Ru(0001)-(2×2) with 0.25 ML of O in hcp sites, Ru atom (in C5H5Ru; bonded to 5 C, and to O and Ru of the surface) of the adsorbed product of the step RuCp2 → Ru(C5H5)* + C5H5*, 0.99 nm⁻² coverage / PBEsol ΔSCF on r²SCAN+rVV10 geometries (remark: its lab check passed, but had no case like this; the product may have lower forms; less sure for a transition metal in a compound) / binding energy E_b of the ruthenium 3d5/2 level with respect to the Fermi energy after calibration to one experimental line: 279.68 eV / XPS chemical shift of Ru 3d5/2 from the substrate component: -0.31 eV
bare RuAl(110), surface Ru atom (bonded to 6 Al and 4 Ru, and to Si of the adsorbate; level with the adsorbate-free surface's top heavy atom) beside reacted SiCl4 (split into Cl2Si (on Ru) and 2 × Cl (on Al and Ru)), coverage 1.00 per nm² / r²SCAN ΔSCF on r²SCAN+rVV10 geometries (remark: its lab check passed, but had no case like this; its calibration, in a metal, may not carry over; other products may be lower) / binding energy E_b of the ruthenium 3d5/2 level with respect to the Fermi energy after calibration to one experimental line: 279.05 eV